| compound | space group | system | functional | remark | result |
|---|---|---|---|---|---|
| rhombohedral zirconium cobalt boride ZrCo3B2 | R-3m | after r2SCAN structural relaxation | LAK | - | mean Fermi velocity 3.77 ×10⁵ m/s |
| isolated system of one neutral ruthenium atom and one neutral barium atom | - | lowest-lying electronic state obtained | scalar-relativistic r2SCAN | - | highest occupied orbital energy (1.4 Å apart) -5.15 eV; highest occupied orbital energy (1.5 Å apart) -4.34 eV; highest occupied orbital energy (1.6 Å apart) -3.73 eV; highest occupied orbital energy (1.8 Å apart) -2.89 eV; highest occupied orbital energy (2 Å apart) -2.36 eV; highest occupied orbital energy (2.2 Å apart) -3.12 eV |
| isolated system of one neutral chromium atom and one neutral iridium atom | - | lowest electronic state found, classical scattering, repulsive part of the potential, Ir projectile on a stationary Cr target, lab-frame energy | scalar-relativistic r2SCAN | not checked against measurements | nuclear stopping cross section (at 470 eV) 628 eV Å²; nuclear stopping cross section (at 1409 eV) 1250 eV Å²; nuclear stopping cross section (at 4697 eV) 2440 eV Å²; nuclear stopping cross section (at 14090 eV) 4020 eV Å² |
| amorphous SiO2 dried to 1.4 free OH per nm², with strained Si atoms exposed | - | reaction O-H* + Ru(tmm)(CO)3 → O-Ru(CO)3(tmm·H)* (Ru(tmm)(CO)3 = tricarbonyl(trimethylenemethane)ruthenium) at a full inhibitor layer of aniline (bound by aniline → C6H6N* + H*; 1.4 per nm²), cell footprint 1.45 nm² | rev-vdW-DF2//r2SCAN+rVV10 | not checked against measurements; a higher saddle may lie on the way; an unconfirmed saddle; one patch of a glass that a learned potential made; the slab has a lower form | transition-state energy (relative to the separated reactants) 0.54 eV; activation barrier (from the adsorbed state) 1.15 eV; shift of the transition-state energy by the inhibitor (inhibited less uninhibited surface, each at its best site) 0.26 eV |
| α-aluminum oxide | R-3c | N atom occupying an O lattice site, charge +2, spin 1/2, about C1 symmetry, nucleus: O with 4 Al at 1.88 to 2.08 Å, 2.52 Å from the atom with the most spin | PBEsol on HSE06 geometries | - | isotropic ¹⁷O hyperfine coupling a -4.64 MHz; axial ¹⁷O hyperfine coupling b (A∥ = a + 2b) -8.98 MHz; quadrupole coupling eQVzz/h of ¹⁷O 2.15 MHz; net spin on the atom (in its Voronoi cell) 0.055 electrons |
| zincblende Si0.5Ge0.5 | - | F–vacancy defect pair (F_{i}–v_{Si}), chemically ordered alloy, total spin moment of 1 μ_B in the 0 charge state and 2 μ_B in the -1 charge state | DD-r2SCAN | the same atoms are lower as another defect; the spin is unsure | mass-weighted displacement ΔQ between the charge states (0/-1) 2.39 amu^½ Å; largest displacement of an atom between the charge states (0/-1) 0.13 Å |
| tetragonal lanthanum palladium germanide LaPd2Ge2 | I4/mmm | after r2SCAN structural relaxation | r2SCAN with spin–orbit coupling + Boltzmann transport with a constant relaxation time | the same calculation in r2SCAN missed its lab check on Hall coefficients for a constant mean free path | ordinary weak-field Hall coefficient at 295 K (negative if electron-like) (field along a) 2.16 ×10⁻¹⁰ m³/C; ordinary weak-field Hall coefficient at 295 K (negative if electron-like) (field along c) -2.14 ×10⁻¹⁰ m³/C; ordinary weak-field Hall coefficient at 295 K (negative if electron-like) (averaged over directions) 0.725 ×10⁻¹⁰ m³/C |
| SiH3F* → SiH2F* + H* on the Si-terminated CoSi2(111) surface | - | - | r2SCAN+rVV10//rev-vdW-DF2 | not checked against measurements | reaction energy (each species adsorbed separately) -1.28 eV |